Calculated properties

r2SCAN predicts that an O vacancy with added H near the interface of amorphous SiO2 on amorphous InGaZnO4 (1.5 Å into the amorphous SiO2 from interface 2) (remark: one site in one model; one charge is only metastable; the passivant doesn't stay bonded at the defect; includes a wider rearrangement of the stack; an unsure charge correction; the same calculation in HSE06 missed its lab check) has a (+3/+1) charge transition level above the VBM of amorphous InGaZnO4 of 2.61 eV. HISS predicts that N substituting for O near the a-Al2O3/a-InGaZnO4 interface (d = 6.6 Å from interface 2 into a-InGaZnO4, first shell 2 Ga / 1 In / 1 Zn) (remark: one site in one model; a metastable level in HSE06; includes a wider rearrangement of the stack; not converged with the cell's size; an unsure charge correction; its depth differs with its charge; the same calculation in HSE06 missed its lab check) has a (+2/+1) charge transition level above the VBM of amorphous InGaZnO4 of 2.22 eV.